DFT results

the (11-20) β-sodium disulfide surface (11.2 Å film) was studied in HSE06@PBE, where its VBM depth below vacuum equals 4.79 eV.
A sheet of WMoTe4 in Cm (1 layer) was studied in HSE06 hybrid DFT, where its E_vac − E_CBM equals 3.62 eV.